Calculated properties

Within r²SCAN+U, Fe4SiO5(PO4)F (space group P2/m, monoclinic) is found to have a transport spin polarization for the optimal current direction of 0.0 %, a maximum altermagnetic spin splitting of 0.00 eV and an average AM spin splitting of 0.000 eV.

Within r²SCAN+rVV10, VCl2 (space group Fd-3m, cubic) is found to have a transport spin polarization for the optimal current direction of 0.0 %, a maximum altermagnetic spin splitting of 0.00 eV, an average AM spin splitting of 0.000 eV and an altermagnetic (AM) stabilisation energy ΔE = min(E_non-AM) − min(EAM) of -1.1 meV per magnetic atom.

Within r²SCAN+U, Co(SO4)F (space group C2/c, monoclinic) is found to have a transport spin polarization for the optimal current direction of 0.0 %, a maximum altermagnetic spin splitting of 0.00 eV, an average AM spin splitting of 0.000 eV and an altermagnetic (AM) stabilisation energy ΔE = min(E_non-AM) − min(EAM) of -9.7 meV per magnetic atom.

La2NiRuO6 (space group P21/c, monoclinic) was studied in r²SCAN+U, where its transport spin polarization for the optimal current direction equals 0.0 %, its maximum altermagnetic spin splitting equals 0.00 eV, its average AM spin splitting equals 0.000 eV and its altermagnetic (AM) stabilisation energy ΔE = min(E_non-AM) − min(EAM) equals -2.8 meV per magnetic atom.

Na2VF4 (space group Pbam) was studied in r²SCAN+U, where its transport spin polarization for the optimal current direction equals 0.0 %, its maximum altermagnetic spin splitting equals 0.00 eV, its average AM spin splitting equals 0.000 eV and its altermagnetic (AM) stabilisation energy ΔE = min(E_non-AM) − min(EAM) equals -9.3 meV per magnetic atom.

Within r²SCAN+rVV10, Rb2RuBr4F2 (space group I4/mmm, tetragonal) is found to have a transport spin polarization for the optimal current direction of 0.0 %, a maximum altermagnetic spin splitting of 0.00 eV and an average AM spin splitting of 0.000 eV.

Within r²SCAN+rVV10, Cs2RhCl6 (space group I4/mmm, tetragonal) is found to have a transport spin polarization for the optimal current direction of 0.0 %, a maximum altermagnetic spin splitting of 0.00 eV, an average AM spin splitting of 0.000 eV and an altermagnetic (AM) stabilisation energy ΔE = min(E_non-AM) − min(EAM) of -6.5 meV per magnetic atom.

Rb2BeCo2O4 (space group P42/nnm) was studied in r2SCAN, where its transport spin polarization for the optimal current direction equals 0.0 %, its maximum altermagnetic spin splitting equals 0.00 eV, its average AM spin splitting equals 0.000 eV and its altermagnetic (AM) stabilisation energy ΔE = min(E_non-AM) − min(EAM) equals -0.2 meV per magnetic atom.

beta-CrPO4 (space group Cmcm) was studied in r²SCAN+U, where its transport spin polarization for the optimal current direction equals 0.0 %, its maximum altermagnetic spin splitting equals 0.00 eV, its average AM spin splitting equals 0.000 eV and its altermagnetic (AM) stabilisation energy ΔE = min(E_non-AM) − min(EAM) equals -0.2 meV per magnetic atom.

MnN2 (space group C222, orthorhombic) was studied in r2SCAN, where its transport spin polarization for the optimal current direction equals 0.0 %, its maximum altermagnetic spin splitting equals 0.00 eV, its average AM spin splitting equals 0.000 eV and its altermagnetic (AM) stabilisation energy ΔE = min(E_non-AM) − min(EAM) equals -14.6 meV per magnetic atom.

CuCl2 (space group C2/c, monoclinic) was studied in r²SCAN+rVV10, where its transport spin polarization for the optimal current direction equals 0.0 %, its maximum altermagnetic spin splitting equals 0.00 eV, its average AM spin splitting equals 0.000 eV and its altermagnetic (AM) stabilisation energy ΔE = min(E_non-AM) − min(EAM) equals -18.3 meV per magnetic atom.

Within r²SCAN+U+rVV10, TlWOCl4 (space group C2/m, monoclinic) is found to have a transport spin polarization for the optimal current direction of 0.0 %, a maximum altermagnetic spin splitting of 0.00 eV and an average AM spin splitting of 0.000 eV.

ScFeSi (space group Pnma, orthorhombic) was studied in r2SCAN, where its transport spin polarization for the optimal current direction equals 0.0 %, its maximum altermagnetic spin splitting equals 0.00 eV, its average AM spin splitting equals 0.000 eV and its altermagnetic (AM) stabilisation energy ΔE = min(E_non-AM) − min(EAM) equals -5.8 meV per magnetic atom.

Within r2SCAN, ScCoGa (space group Pnma, orthorhombic) is found to have a transport spin polarization for the optimal current direction of 16 %, a maximum altermagnetic spin splitting of 0.31 eV, an average AM spin splitting of 0.044 eV and an altermagnetic (AM) stabilisation energy ΔE = min(E_non-AM) − min(EAM) of 53.8 meV per magnetic atom.

Within r²SCAN+U, VO2 (space group Pna21, orthorhombic) is found to have a transport spin polarization for the optimal current direction of 0.0 %, a maximum altermagnetic spin splitting of 0.00 eV, an average AM spin splitting of 0.000 eV and an altermagnetic (AM) stabilisation energy ΔE = min(E_non-AM) − min(EAM) of -16.0 meV per magnetic atom.

LiCoF4 (space group P21/c, monoclinic) was studied in r2SCAN, where its transport spin polarization for the optimal current direction equals 0.0 %, its maximum altermagnetic spin splitting equals 0.00 eV, its average AM spin splitting equals 0.000 eV and its altermagnetic (AM) stabilisation energy ΔE = min(E_non-AM) − min(EAM) equals -0.5 meV per magnetic atom.